Task: estimate the scalar-relativistic r2SCAN result for the C–Bi pair (neutral atoms, isolated) (lowest unrestricted SCF solution located).
Answer: total spin squared ⟨S²⟩ at an interatomic distance of 0.2 Å 0.76, total spin squared ⟨S²⟩ at an interatomic distance of 0.25 Å 0.76, total spin squared ⟨S²⟩ at an interatomic distance of 0.3 Å 0.75, total spin squared ⟨S²⟩ at an interatomic distance of 0.35 Å 0.75, total spin squared ⟨S²⟩ at an interatomic distance of 0.4 Å 0.75 and total spin squared ⟨S²⟩ at an interatomic distance of 0.45 Å 0.75

Task: estimate the scalar-relativistic r2SCAN result for the Cl–Pb pair (neutral atoms, isolated) (lowest unrestricted SCF solution located).
Answer: total spin squared ⟨S²⟩ at an interatomic distance of 0.3 Å 0.75, total spin squared ⟨S²⟩ at an interatomic distance of 0.35 Å 0.75, total spin squared ⟨S²⟩ at an interatomic distance of 0.4 Å 0.76, total spin squared ⟨S²⟩ at an interatomic distance of 0.45 Å 0.76, total spin squared ⟨S²⟩ at an interatomic distance of 0.5 Å 3.76 and total spin squared ⟨S²⟩ at an interatomic distance of 0.6 Å 3.75

Q: What does scalar-relativistic r2SCAN give for an isolated pair of neutral P and Tl atoms (lowest electronic state found, spin-unrestricted)?
A: The total spin squared ⟨S²⟩ at an interatomic distance of 2 Å is 2.01, the total spin squared ⟨S²⟩ at an interatomic distance of 2.2 Å is 2.01 and the total spin squared ⟨S²⟩ at an interatomic distance of 2.4 Å is 2.02.

Task: estimate the scalar-relativistic r2SCAN result for an isolated pair of neutral Na and S atoms (lowest electronic state found, spin-unrestricted).
Answer: total spin squared ⟨S²⟩ at an interatomic distance of 0.9 Å 0.76, total spin squared ⟨S²⟩ at an interatomic distance of 1 Å 0.76, total spin squared ⟨S²⟩ at an interatomic distance of 1.1 Å 0.76, total spin squared ⟨S²⟩ at an interatomic distance of 1.2 Å 0.76, total spin squared ⟨S²⟩ at an interatomic distance of 1.3 Å 0.76 and total spin squared ⟨S²⟩ at an interatomic distance of 1.4 Å 0.75

Q: What does scalar-relativistic r2SCAN give for the Rb–Y pair (neutral atoms, isolated) (lowest unrestricted SCF solution located)?
A: The total spin squared ⟨S²⟩ at an interatomic distance of 2.2 Å is 2.03, the total spin squared ⟨S²⟩ at an interatomic distance of 2.4 Å is 2.05, the total spin squared ⟨S²⟩ at an interatomic distance of 2.6 Å is 2.08, the total spin squared ⟨S²⟩ at an interatomic distance of 2.8 Å is 2.12, the total spin squared ⟨S²⟩ at an interatomic distance of 3 Å is 2.15 and the total spin squared ⟨S²⟩ at an interatomic distance of 3.25 Å is 2.18.

Q: What does scalar-relativistic r2SCAN give for the Na + Na system (two neutral atoms in free space) (lowest unrestricted SCF solution located)?
A: The total spin squared ⟨S²⟩ at an interatomic distance of 0.35 Å is 2.03, the total spin squared ⟨S²⟩ at an interatomic distance of 0.4 Å is 2.03, the total spin squared ⟨S²⟩ at an interatomic distance of 0.45 Å is 2.03, the total spin squared ⟨S²⟩ at an interatomic distance of 0.5 Å is 2.02, the total spin squared ⟨S²⟩ at an interatomic distance of 0.6 Å is 2.01 and the total spin squared ⟨S²⟩ at an interatomic distance of 0.7 Å is 2.03.

Task: estimate the scalar-relativistic r2SCAN result for the Cl–I pair (neutral atoms, isolated) (lowest unrestricted SCF solution located).
Answer: total spin squared ⟨S²⟩ at an interatomic distance of 0.25 Å 2.01, total spin squared ⟨S²⟩ at an interatomic distance of 0.3 Å 2.36, total spin squared ⟨S²⟩ at an interatomic distance of 0.35 Å 2.01, total spin squared ⟨S²⟩ at an interatomic distance of 0.4 Å 2.01, total spin squared ⟨S²⟩ at an interatomic distance of 0.45 Å 2.01 and total spin squared ⟨S²⟩ at an interatomic distance of 0.5 Å 2.02

Q: What does scalar-relativistic r2SCAN give for the Cl–Mn pair (neutral atoms, isolated) (lowest unrestricted SCF solution located)?
A: The total spin squared ⟨S²⟩ at an interatomic distance of 1.8 Å is 12.01 and the total spin squared ⟨S²⟩ at an interatomic distance of 2 Å is 12.01.

Task: estimate the scalar-relativistic r2SCAN result for the C–Au pair (neutral atoms, isolated) (lowest unrestricted SCF solution located).
Answer: total spin squared ⟨S²⟩ at an interatomic distance of 0.2 Å 0.76, total spin squared ⟨S²⟩ at an interatomic distance of 0.25 Å 0.76, total spin squared ⟨S²⟩ at an interatomic distance of 0.3 Å 0.76, total spin squared ⟨S²⟩ at an interatomic distance of 0.35 Å 0.76, total spin squared ⟨S²⟩ at an interatomic distance of 0.4 Å 0.76 and total spin squared ⟨S²⟩ at an interatomic distance of 0.45 Å 0.76

Task: estimate the scalar-relativistic r2SCAN result for the O–Sr pair (neutral atoms, isolated) (lowest unrestricted SCF solution located).
Answer: total spin squared ⟨S²⟩ at an interatomic distance of 0.15 Å 2.00, total spin squared ⟨S²⟩ at an interatomic distance of 0.2 Å 2.00, total spin squared ⟨S²⟩ at an interatomic distance of 0.25 Å 2.00, total spin squared ⟨S²⟩ at an interatomic distance of 0.3 Å 2.00, total spin squared ⟨S²⟩ at an interatomic distance of 0.35 Å 2.00 and total spin squared ⟨S²⟩ at an interatomic distance of 0.4 Å 0.00

Q: What does scalar-relativistic r2SCAN give for the Co–Ba pair (neutral atoms, isolated) (lowest unrestricted SCF solution located)?
A: The total spin squared ⟨S²⟩ at an interatomic distance of 2.2 Å is 1.03.

Task: estimate the scalar-relativistic r2SCAN result for the Be–Ir pair (neutral atoms, isolated) (lowest unrestricted SCF solution located).
Answer: total spin squared ⟨S²⟩ at an interatomic distance of 0.15 Å 0.75, total spin squared ⟨S²⟩ at an interatomic distance of 0.2 Å 0.75, total spin squared ⟨S²⟩ at an interatomic distance of 0.25 Å 0.75, total spin squared ⟨S²⟩ at an interatomic distance of 0.3 Å 0.75, total spin squared ⟨S²⟩ at an interatomic distance of 0.35 Å 0.75 and total spin squared ⟨S²⟩ at an interatomic distance of 0.4 Å 0.75

Task: estimate the scalar-relativistic r2SCAN result for the Ge–In pair (neutral atoms, isolated) (lowest unrestricted SCF solution located).
Answer: total spin squared ⟨S²⟩ at an interatomic distance of 0.8 Å 0.75, total spin squared ⟨S²⟩ at an interatomic distance of 0.9 Å 0.76, total spin squared ⟨S²⟩ at an interatomic distance of 1 Å 0.76, total spin squared ⟨S²⟩ at an interatomic distance of 1.1 Å 0.76, total spin squared ⟨S²⟩ at an interatomic distance of 1.2 Å 0.76 and total spin squared ⟨S²⟩ at an interatomic distance of 1.3 Å 0.76

Q: What does scalar-relativistic r2SCAN give for the C–Sn pair (neutral atoms, isolated) (lowest unrestricted SCF solution located)?
A: The total spin squared ⟨S²⟩ at an interatomic distance of 0.15 Å is 0.00, the total spin squared ⟨S²⟩ at an interatomic distance of 0.2 Å is 0.00, the total spin squared ⟨S²⟩ at an interatomic distance of 0.25 Å is 0.00, the total spin squared ⟨S²⟩ at an interatomic distance of 0.3 Å is 0.00, the total spin squared ⟨S²⟩ at an interatomic distance of 0.35 Å is 0.00 and the total spin squared ⟨S²⟩ at an interatomic distance of 0.4 Å is 0.00.

Task: estimate the scalar-relativistic r2SCAN result for the Be–Mn pair (neutral atoms, isolated) (lowest unrestricted SCF solution located).
Answer: total spin squared ⟨S²⟩ at an interatomic distance of 0.8 Å 0.76, total spin squared ⟨S²⟩ at an interatomic distance of 0.9 Å 3.84, total spin squared ⟨S²⟩ at an interatomic distance of 1 Å 3.89, total spin squared ⟨S²⟩ at an interatomic distance of 1.1 Å 3.94, total spin squared ⟨S²⟩ at an interatomic distance of 1.2 Å 3.99 and total spin squared ⟨S²⟩ at an interatomic distance of 1.3 Å 4.04

Q: What does scalar-relativistic r2SCAN give for an isolated pair of neutral O and Rh atoms (lowest electronic state found, spin-unrestricted)?
A: The total spin squared ⟨S²⟩ at an interatomic distance of 0.45 Å is 3.76, the total spin squared ⟨S²⟩ at an interatomic distance of 0.5 Å is 3.76, the total spin squared ⟨S²⟩ at an interatomic distance of 0.6 Å is 0.78, the total spin squared ⟨S²⟩ at an interatomic distance of 0.7 Å is 0.77, the total spin squared ⟨S²⟩ at an interatomic distance of 0.8 Å is 0.76 and the total spin squared ⟨S²⟩ at an interatomic distance of 0.9 Å is 0.76.

Task: estimate the scalar-relativistic r2SCAN result for the Br–Xe pair (neutral atoms, isolated) (lowest unrestricted SCF solution located).
Answer: total spin squared ⟨S²⟩ at an interatomic distance of 2.2 Å 0.75, total spin squared ⟨S²⟩ at an interatomic distance of 2.4 Å 0.75, total spin squared ⟨S²⟩ at an interatomic distance of 2.6 Å 0.75, total spin squared ⟨S²⟩ at an interatomic distance of 2.8 Å 0.75 and total spin squared ⟨S²⟩ at an interatomic distance of 3 Å 0.75

Task: estimate the scalar-relativistic r2SCAN result for the V–Hf pair (neutral atoms, isolated) (lowest unrestricted SCF solution located).
Answer: total spin squared ⟨S²⟩ at an interatomic distance of 1.3 Å 0.75, total spin squared ⟨S²⟩ at an interatomic distance of 1.4 Å 0.75, total spin squared ⟨S²⟩ at an interatomic distance of 1.5 Å 1.76, total spin squared ⟨S²⟩ at an interatomic distance of 1.6 Å 3.76, total spin squared ⟨S²⟩ at an interatomic distance of 1.8 Å 3.78 and total spin squared ⟨S²⟩ at an interatomic distance of 2 Å 3.95

Task: estimate the scalar-relativistic r2SCAN result for an isolated pair of neutral F and Ru atoms (lowest electronic state found, spin-unrestricted).
Answer: total spin squared ⟨S²⟩ at an interatomic distance of 0.2 Å 3.75, total spin squared ⟨S²⟩ at an interatomic distance of 0.25 Å 3.75, total spin squared ⟨S²⟩ at an interatomic distance of 0.3 Å 3.75, total spin squared ⟨S²⟩ at an interatomic distance of 0.35 Å 3.76, total spin squared ⟨S²⟩ at an interatomic distance of 0.4 Å 3.76 and total spin squared ⟨S²⟩ at an interatomic distance of 0.45 Å 3.76

Task: estimate the scalar-relativistic r2SCAN result for the B–Sb pair (neutral atoms, isolated) (lowest unrestricted SCF solution located).
Answer: total spin squared ⟨S²⟩ at an interatomic distance of 0.125 Å 0.56, total spin squared ⟨S²⟩ at an interatomic distance of 0.15 Å 0.00, total spin squared ⟨S²⟩ at an interatomic distance of 0.2 Å 0.00, total spin squared ⟨S²⟩ at an interatomic distance of 0.25 Å 0.00, total spin squared ⟨S²⟩ at an interatomic distance of 0.3 Å 0.00 and total spin squared ⟨S²⟩ at an interatomic distance of 0.35 Å 0.00

Task: estimate the scalar-relativistic r2SCAN result for an isolated pair of neutral Y and Ir atoms (lowest electronic state found, spin-unrestricted).
Answer: total spin squared ⟨S²⟩ at an interatomic distance of 0.35 Å 2.32, total spin squared ⟨S²⟩ at an interatomic distance of 0.4 Å 2.01, total spin squared ⟨S²⟩ at an interatomic distance of 0.45 Å 2.01, total spin squared ⟨S²⟩ at an interatomic distance of 0.5 Å 2.01, total spin squared ⟨S²⟩ at an interatomic distance of 0.6 Å 2.01 and total spin squared ⟨S²⟩ at an interatomic distance of 0.7 Å 2.00

Q: What does scalar-relativistic r2SCAN give for the P–Xe pair (neutral atoms, isolated) (lowest unrestricted SCF solution located)?
A: The total spin squared ⟨S²⟩ at an interatomic distance of 0.6 Å is 3.76, the total spin squared ⟨S²⟩ at an interatomic distance of 0.7 Å is 3.76, the total spin squared ⟨S²⟩ at an interatomic distance of 0.8 Å is 3.76, the total spin squared ⟨S²⟩ at an interatomic distance of 0.9 Å is 3.76, the total spin squared ⟨S²⟩ at an interatomic distance of 1 Å is 0.77 and the total spin squared ⟨S²⟩ at an interatomic distance of 1.1 Å is 0.76.

Q: What does scalar-relativistic r2SCAN give for the Ca–Rb pair (neutral atoms, isolated) (lowest unrestricted SCF solution located)?
A: The total spin squared ⟨S²⟩ at an interatomic distance of 3.25 Å is 0.94, the total spin squared ⟨S²⟩ at an interatomic distance of 3.5 Å is 0.79 and the total spin squared ⟨S²⟩ at an interatomic distance of 3.75 Å is 0.79.

Q: What does scalar-relativistic r2SCAN give for an isolated pair of neutral O and La atoms (lowest electronic state found, spin-unrestricted)?
A: The total spin squared ⟨S²⟩ at an interatomic distance of 1.2 Å is 0.75, the total spin squared ⟨S²⟩ at an interatomic distance of 1.3 Å is 0.75, the total spin squared ⟨S²⟩ at an interatomic distance of 1.4 Å is 0.75 and the total spin squared ⟨S²⟩ at an interatomic distance of 1.5 Å is 0.75.

Task: estimate the scalar-relativistic r2SCAN result for the Cl–Ge pair (neutral atoms, isolated) (lowest unrestricted SCF solution located).
Answer: total spin squared ⟨S²⟩ at an interatomic distance of 0.2 Å 0.75, total spin squared ⟨S²⟩ at an interatomic distance of 0.25 Å 0.75, total spin squared ⟨S²⟩ at an interatomic distance of 0.3 Å 0.75, total spin squared ⟨S²⟩ at an interatomic distance of 0.35 Å 0.75, total spin squared ⟨S²⟩ at an interatomic distance of 0.4 Å 0.77 and total spin squared ⟨S²⟩ at an interatomic distance of 0.45 Å 0.76

Task: estimate the scalar-relativistic r2SCAN result for the V–Cs pair (neutral atoms, isolated) (lowest unrestricted SCF solution located).
Answer: total spin squared ⟨S²⟩ at an interatomic distance of 1.3 Å 6.02, total spin squared ⟨S²⟩ at an interatomic distance of 1.4 Å 6.01, total spin squared ⟨S²⟩ at an interatomic distance of 1.5 Å 6.02, total spin squared ⟨S²⟩ at an interatomic distance of 1.6 Å 6.03, total spin squared ⟨S²⟩ at an interatomic distance of 1.8 Å 6.10 and total spin squared ⟨S²⟩ at an interatomic distance of 2 Å 12

Task: estimate the scalar-relativistic r2SCAN result for the N–Mn pair (neutral atoms, isolated) (lowest unrestricted SCF solution located).
Answer: total spin squared ⟨S²⟩ at an interatomic distance of 0.125 Å 2.00, total spin squared ⟨S²⟩ at an interatomic distance of 0.15 Å 2.00, total spin squared ⟨S²⟩ at an interatomic distance of 0.2 Å 0.00, total spin squared ⟨S²⟩ at an interatomic distance of 0.25 Å 0.00, total spin squared ⟨S²⟩ at an interatomic distance of 0.3 Å 0.00 and total spin squared ⟨S²⟩ at an interatomic distance of 0.35 Å 0.00

Q: What does scalar-relativistic r2SCAN give for the Br–Rh pair (neutral atoms, isolated) (lowest unrestricted SCF solution located)?
A: The total spin squared ⟨S²⟩ at an interatomic distance of 0.3 Å is 1.00, the total spin squared ⟨S²⟩ at an interatomic distance of 0.45 Å is 0.00, the total spin squared ⟨S²⟩ at an interatomic distance of 0.5 Å is 0.00, the total spin squared ⟨S²⟩ at an interatomic distance of 0.6 Å is 0.00, the total spin squared ⟨S²⟩ at an interatomic distance of 0.7 Å is 0.00 and the total spin squared ⟨S²⟩ at an interatomic distance of 0.8 Å is 0.00.

Q: What does scalar-relativistic r2SCAN give for the P–Ba pair (neutral atoms, isolated) (lowest unrestricted SCF solution located)?
A: The total spin squared ⟨S²⟩ at an interatomic distance of 0.25 Å is 4.75, the total spin squared ⟨S²⟩ at an interatomic distance of 0.3 Å is 4.75, the total spin squared ⟨S²⟩ at an interatomic distance of 0.35 Å is 0.76, the total spin squared ⟨S²⟩ at an interatomic distance of 0.4 Å is 0.76, the total spin squared ⟨S²⟩ at an interatomic distance of 0.45 Å is 3.76 and the total spin squared ⟨S²⟩ at an interatomic distance of 0.5 Å is 3.76.

Q: What does scalar-relativistic r2SCAN give for the Cl–Sc pair (neutral atoms, isolated) (lowest unrestricted SCF solution located)?
A: The total spin squared ⟨S²⟩ at an interatomic distance of 1.6 Å is 0.00, the total spin squared ⟨S²⟩ at an interatomic distance of 1.8 Å is 0.00 and the total spin squared ⟨S²⟩ at an interatomic distance of 2 Å is 2.00.

Task: estimate the scalar-relativistic r2SCAN result for the N–Br pair (neutral atoms, isolated) (lowest unrestricted SCF solution located).
Answer: total spin squared ⟨S²⟩ at an interatomic distance of 0.125 Å 2.00, total spin squared ⟨S²⟩ at an interatomic distance of 0.15 Å 2.00, total spin squared ⟨S²⟩ at an interatomic distance of 0.2 Å 0.00, total spin squared ⟨S²⟩ at an interatomic distance of 0.25 Å 0.00, total spin squared ⟨S²⟩ at an interatomic distance of 0.3 Å 2.38 and total spin squared ⟨S²⟩ at an interatomic distance of 0.35 Å 2.20

Task: estimate the scalar-relativistic r2SCAN result for the Rh–Lu pair (neutral atoms, isolated) (lowest unrestricted SCF solution located).
Answer: total spin squared ⟨S²⟩ at an interatomic distance of 1.4 Å 0.33, total spin squared ⟨S²⟩ at an interatomic distance of 1.5 Å 0.23, total spin squared ⟨S²⟩ at an interatomic distance of 1.6 Å 0.07, total spin squared ⟨S²⟩ at an interatomic distance of 1.8 Å 0.00 and total spin squared ⟨S²⟩ at an interatomic distance of 2 Å 0.00